Calculated properties

r²SCAN gives cubic IrTaSi (F-43m, No. 216) (-2.25% (001) biaxial strain) a ΔE vs. the undeformed cell of 16.63 meV/atom and an average in-plane normal stress (+ tensile, − compressive) of -6.853 GPa. MACE-MPA-0 (machine-learned potential) gives Mg2Pb2SnS5 (R3m) (+2.4% uniaxial strain along [0001]) a ΔE vs. the undeformed cell of 3.043 meV/atom and a longitudinal stress in uniaxial tension (+) or compression (−) of 1.819 GPa. GGA-PBEsol predicts that zinc-blende GaN (F-43m) (-1% biaxial strain in the (110) plane) has a ΔE vs. the undeformed cell of 2.976 meV/atom and an average in-plane normal stress (+ tensile, − compressive) of -4.107 GPa. HSE predicts that In8SnPb (C2/m) (-2.4% biaxial strain in the (010) plane) (remark: doubtful: the k-mesh, or the interpolation on it, may be too coarse) has a ΔE vs. the undeformed cell of 4.696 meV/atom. PET-OMAD-S (machine-learned potential) predicts that Rh2PdAuNi4Ge4 (I4mm) (+1.6% biaxial strain in the (001) plane) has a ΔE vs. the undeformed cell of 5.327 meV/atom and an average in-plane normal stress (+ tensile, − compressive) of 3.948 GPa. r²SCAN gives monoclinic Pb2Na2S3 (C2/m, No. 12) (uniaxial strain ε = +0.75% along [001]) a ΔE vs. the undeformed cell of 0.146 meV/atom and a longitudinal stress in uniaxial tension (+) or compression (−) of 0.220 GPa. WC gives tetragonal ordered CuIn0.5Ga0.5S2 (I-4, No. 82) ([001], [110] shear strain component = +3.6%) a ΔE vs. the undeformed cell of 3.303 meV/atom and a τ_shear of 1.481 GPa. EAM (force field) gives orthorhombic Al3AgTi2 (Cmmm, No. 65) (-1.5% (010) biaxial strain) (remark: doubtful: it relaxed to a cell whose proportions differ from the given one's by over 8%) a ΔE vs. the undeformed cell of 1.387 meV/atom and an average in-plane normal stress (+ tensile, − compressive) of -0.881 GPa.